Simulation summary

Calculations on Cl adsorbed on clean Ru(10-10), coverage 13.1 nm⁻² (0.92 nm² cell) with r²SCAN+rVV10 (remark: a rebuilt layer, which a real surface needn't reach; r2SCAN+rVV10's magnetism here may be an artefact) yield a Bader charge state (average net charge) of newly added Cl attached to 3 Ru of -0.41 e and an average Cl-Ru distance for added Cl with 3 bonded Ru neighbors of 2.451 angstrom.